Simulation summary

Within PBE, a (0 0 1) slab of NaCl-type stannous selenide (12.0 Å slab) is found to have a calculated smallest direct gap of 0.703 eV. In experiments on bulk SnSe (Pnma), the smallest direct gap is 1.3 eV (bulk).